{"formula": "ordered Al₀.₂₅Ga₀.₇₅N", "case": "atomically thin sheet", "xc": "r2SCAN", "remark": "doubtful: the cell and its end members may not have kept one structure", "energy of mixing from AlN and GaN as such sheets [meV/atom]": 2.141}